First-principles data

| crystal | space group | functional | net magnetization [μB per atom] |
|---|---|---|---|
| Na4PaU3S8 | R-3m | DFT (r2SCAN) | 0.0 |
| Ni3AuN | Pm-3m, cubic | DFT (r2SCAN) | 0.2 |
| Sr2NiRuO6 | I4/m, tetragonal | r2SCAN+U | 0.4 |
| CsMnNpCl6 | Imma, orthorhombic | r2SCAN+U | 0.0 |
| La6ZnSn2 | P-62m, hexagonal | DFT (r2SCAN) | 0.2 |
| Ca3MnN3 | Cmcm, orthorhombic | DFT (r2SCAN) | 0.0 |
| V4AsPN2 | P-6m2 | DFT (r2SCAN) | 0.0 |
| KCoCrF6 | P-1 | r2SCAN+U | 0.0 |
| CoGeOS | P21/m | r2SCAN+rVV10 | 0.0 |
| ZnWF6 | R-3, rhombohedral | r2SCAN+U | 0.2 |
| Ba2LuCu3O6 | P4/mmm | r2SCAN+U | 0.0 |
| Cs2ScPaTe4 | P2/m | r2SCAN+rVV10 | 0.0 |
| RbCr2F12 | P1, triclinic | r2SCAN+U+rVV10 | 0.1 |
| Sr2MnV2O8(OH) | P2_1, monoclinic | r2SCAN+U | 0.3 |
| TiFeAl5 | P4/mmm, tetragonal | DFT (r2SCAN) | 0.0 |
| Li2PuZr2S6 | C2/m | DFT (r2SCAN) | 0.0 |
| CaNi2O3(O2) | Pmmn | r2SCAN+U | 0.0 |
| Mn2RuIr6 | P-1 | DFT (r2SCAN) | 0.0 |
| Fe2ZnAl | P4/mmm, tetragonal | DFT (r2SCAN) | 0.0 |
| Y2Sc2Rh | C2/c, monoclinic | DFT (r2SCAN) | 0.2 |
| CsKVBr6 | Cm, monoclinic | r2SCAN+U+rVV10 | 0.1 |
| HfMoMn4 | F-43m, cubic | DFT (r2SCAN) | 0.0 |
| Ba6Au2Al | Immm | DFT (r2SCAN) | 0.0 |
| TlPu(CO3)2 | C2/c | r2SCAN+U | 0.0 |